formula	space group	method	result
Sn$_2$BaAs$_2$	R-3m	r2SCAN+rVV10	energy cost of exfoliation per unit area (ΔE$_{exf}$) 41.1 meV Å⁻²; energy per atom required to isolate a layer from the bulk 131 meV/atom; monolayer ionization energy 4.63 eV
ZnYPS	R-3m	r2SCAN+rVV10	energy cost of exfoliation per unit area (ΔE$_{exf}$) 16.4 meV Å⁻²; energy per atom required to isolate a layer from the bulk 29 meV/atom; monolayer ionization energy 6.50 eV; single-layer electron affinity 5.05 eV
uranium zirconium selenide (UZr₂Se₆)	P3̄1m	r2SCAN+rVV10	energy cost of exfoliation per unit area (ΔE$_{exf}$) 17.8 meV Å⁻²; energy per atom required to isolate a layer from the bulk 79 meV/atom; monolayer ionization energy 5.43 eV
InCl$_3$	C2/m	r2SCAN+rVV10	energy cost of exfoliation per unit area (ΔE$_{exf}$) 11.0 meV Å⁻²; energy per atom required to isolate a layer from the bulk 49 meV/atom; monolayer ionization energy 8.54 eV; single-layer electron affinity 3.91 eV